Calculated properties

Formula	Space group	System	Method	Remark	Effective mass of electrons [m_0]	lab value
GaSc3O6	#146	(0001) biaxial strain, ε = -2%	rev-vdW-DF2	-	1.70	-
B1 lithium chloride	-	-	revPBE+D3(BJ)	doubtful	0.48	-
ordered WS0.5Se1.5	#156	(0001) biaxial strain, ε = -1.2%	GFN1-xTB (tight binding)	doubtful: it relaxed to a cell whose proportions differ from the given one's by over 8%	0.54	-
BaHfSi3O9	#188	(0001) biaxial strain, ε = +0.8%	mBJ	doubtful	2.50	-
wurtzite AlSb	P63mc	+0.75% biaxial strain in the (0001) plane	LDA	-	0.15	unstrained AlSb (zincblende, F-43m): electron mass = 0.39 m_e
antimony telluride	-	2D slab	PBEsol+D3(BJ)	-	0.09	-
Sc3GaAl2N6	Cm	-	GGA-PBEsol	-	1.05	-
1:2 ordered perovskite barium magnesium niobate	-	under an applied pressure of 7.5 GPa	r²SCAN	-	0.75	-
mercurous bromide	#139	-0.8% strain applied along the [100] axis	optB88-vdW	-	0.34	-
LiSbOS	#160	-	vdW-DF-C09	-	0.46	-
MoTe4Br	#2	under an applied pressure of 2 GPa	LDA	doubtful	0.36	-
cristobalite-like GeSe2	I-42d	-2.4% uniaxial strain along [100]	GGA-PBE	-	0.72	-
CaZn2P2	#164	-	LDA	-	0.32	-
YScAlN3	Imm2	-	LDA	doubtful	0.27	-
Pb6SSe2Te3	#12	-	GGA-PBEsol	doubtful	0.12	-
ordered W0.75Mo0.25S3	#75	-	r²SCAN	-	0.79	-
CuInW2O8	P2	+1% uniaxial strain along [001]	r²SCAN	-	2.04	-
GaAlSbAs	#160	-	r²SCAN	doubtful	0.22	-
HfZrGe2O8	#3	-	GGA-PBE	-	0.64	-
SrAl2ZrO6	#121	-	r²SCAN	-	1.24	-
YAgF4	#166	-	GGA-PBE	-	0.62	-
wurtzite CdS	P63mc	-	PW91	-	0.12	electron mass = 0.205 m_e (wurtzite, single crystal, exciton magneto-absorption)
SnSi5C6	#156	-	GFN1-xTB (tight binding)	-	0.74	-
Sr2CaF6	Immm	-	r²SCAN	-	0.54	-